{"formula": "monoclinic ZrO2", "sg": "P2_1/c, No. 14", "case": "Cl_O center, charge 0, spin 1/2, on the O site with 3 Zr at a mean 2.09 Å, about C1 symmetry, nucleus: Zr with 7 O at 2.06 to 2.30 Å, 5.58 Å from the atom with the most spin", "xc": "r2SCAN on HSE06 geometries", "remark": "not checked against measurements", "⁹¹Zr quadrupole coupling constant CQ [MHz]": -25.4}